vacant O site near the junction of SiO2 with the (001) surface of Si, 5.4 Å deep in amorphous SiO2 measured from interface 2, site bonded to 2 Si atoms, Fermi level at the VBM of Si, O2 molecules as reservoir by HISS (remark: one site in one model; not checked against measurements) → formation energy of the defect with charge q = 0 5.17 eV
CN on Ir(111) with 7.8 preadsorbed CH per nm², 1.03 nm² surface supercell by RPBE//rev-vdW-DF2 (remark: the same calculation in rev-vdW-DF2 missed its lab check on clean surfaces) → formation energy w.r.t. CH4(g) + NH3(g) + H2(g) 2.78 eV, ΔΔE_ads vs. clean surface (positive = weaker binding) -0.15 eV
one N atom replacing one O atom in a-InGaZnO4 at a reduced density of 5.24 g/cm³, O site, d(O–Ga) = 1.86, 1.90 Å and d(O–Zn) = 2.03, 2.27 Å in the defect-free cell, E_F = E_CBM, chemical potentials from ½N2 and ½O2 by HSE06 (relaxed in HSE06) (remark: a learned potential made the glass; not checked against measurements, and a related check on crystals missed; one site in one model; includes a lasting rearrangement of the glass) → formation energy at charge +1 6.25 eV
SiHCl adsorbate on Co(0001) by optB88-vdW//rev-vdW-DF2 (remark: the same calculation in rev-vdW-DF2 missed its lab check; some starts fell apart, so it may be short-lived) → formation energy w.r.t. SiH4(g) + HCl(g) + H2(g) -1.89 eV
O interstitial in amorphous In-Ga-O (In:Ga = 1:5), at a site where it rests at charge 0 as a peroxide ion, with O bonded to Ga at 1.94 Å, Ga at 1.95 Å, and O bonded to Ga at 1.94 Å, Fermi level at the conduction band minimum, against ½O2 by r²SCAN (remark: a learned potential made the glass; not checked against measurements, and a related check on crystals missed; a single hole may be bound too weakly; one site in one model) → formation energy at charge -1 0.24 eV
O interstitial in amorphous In-Ga-O (In:Ga = 2:1), at a site where it rests at charge 0 as a peroxide ion, with O bonded to In at 2.18 Å, In at 2.23 Å, In at 2.26 Å, and O bonded to In at 2.17 Å, In at 2.43 Å, In at 2.56 Å, Fermi level at the conduction band minimum, against ½O2 by HISS (remark: a learned potential made the glass; not checked against measurements, and a related check on crystals missed; a single hole may be bound too weakly; one site in one model) → formation energy at charge -1 0.36 eV
atomic H on B-precovered Mo(110) (24.0 B/nm²), 1.75 nm² surface supercell by r2SCAN+rVV10//rev-vdW-DF2 (remark: the same calculation in rev-vdW-DF2 missed its lab check on clean surfaces; the search may have missed a lower arrangement of the layer) → formation energy with H2(g) as the reference state -0.75 eV
Mo(cyclo[CCHCHCHCHCH]) adsorbed on Si-terminated tetragonal MoSi2(112) by rev-vdW-DF2 (remark: this method missed its lab check) → formation energy referenced to solid Mo and gas-phase CH4 and H2 4.83 eV